Q: What does r2SCAN+D3(BJ) give for ordered ZnTe0.2Se0.8 [Immm, No. 71]?
A: The enthalpy of formation is -0.5 eV per atom.

Task: estimate the DFT-LDA result for Rb2NaAgTiS4 [C222, No. 21].
Answer: enthalpy of formation -1.2 eV per atom

Q: What does optB86b-vdW give for Hf2ZnNi3Al2 [P-4m2]?
A: The enthalpy of formation is -0.5 eV per atom.

Task: estimate the rSCAN result for HfAuIn [P4/nmm] (remark: doubtful: it includes the strain energy of another functional's geometry).
Answer: enthalpy of formation -0.4 eV per atom